Computed values

Ba2AgZn7 (P-4m2), aluminum dopant on a zinc site (Al_Zn) (site 3 of 5), 1 in 28
functional: PBEsol
electronic density of states near the Fermi level (within about 0.4 eV): 0.611 states/eV per atom

Ba2TiNbO6 (P4/mmm), neutral native niobium interstitial (Nb_i), 30-atom cell
functional: AM05
electronic density of states near the Fermi level (within about 0.4 eV): 0.306 states/eV per atom

Zr2Ni2Ag (P4/mbm), aluminum dopant on a nickel site (Al_Ni), 1 in 12
functional: HSE06
electronic density of states near the Fermi level (within about 0.4 eV): 0.588 states/eV per atom

Ta3Co (Pm-3n), Mn substituting for Ta, 1 in 24
functional: r²SCAN
remark: doubtful
electronic density of states near the Fermi level (within about 0.4 eV): 0.692 states/eV per atom
spin polarisation near the Fermi level: 2.33 %
total spin moment m_s of the cell: 2.425 μ_B
largest atomic spin magnetic moment: 2.785 μ_B

Ca2Ru3CoGe4 (P-4m2), Fe substituting for Ru (site 1 of 3), 1 in 9
functional: r²SCAN
electronic density of states near the Fermi level (within about 0.4 eV): 0.567 states/eV per atom

Pd5AuIn4 (P4/mmm), lithium dopant on a gold site (Li_Au), 1 in 4
functional: r²SCAN+SOC
electronic density of states near the Fermi level (within about 0.4 eV): 0.319 states/eV per atom

Sc3SnO (C2/m), bismuth dopant on a tin site (Bi_Sn), 1 in 6
functional: r²SCAN
electronic density of states near the Fermi level (within about 0.4 eV): 0.741 states/eV per atom

Ti4AuSiN2 (P-6m2), neutral Si-on-Au antisite, 32-atom cell
functional: r²SCAN
electronic density of states near the Fermi level (within about 0.4 eV): 0.511 states/eV per atom

Sr4Bi2Sb (I-42d), tin dopant on an antimony site (Sn_Sb), 1 in 4
functional: rev-vdW-DF2
electronic density of states near the Fermi level (within about 0.4 eV): 0.625 states/eV per atom

PtAuAg2 (Pmm2)
functional: LDA
electronic density of states near the Fermi level (within about 0.4 eV): 0.392 states/eV per atom

Sc4BiAsSe2 (P2/m)
functional: MS-B86bl
electronic density of states near the Fermi level (within about 0.4 eV): 0.426 states/eV per atom

SnGe2Si3C2 (Cm)
functional: TM
electronic density of states near the Fermi level (within about 0.4 eV): 0.166 states/eV per atom